Calculated properties

compound & method & minimum adsorbate–surface C–Ru distance [Å] & longest C-C bond length in the adsorbate [Å] & C–H bond distance in the adsorbate [Å] \\
\hline
CH3CC adsorbed on Ru(10-11) & rev-vdW-DF2 & 2.06 & 1.49 & 1.10 \\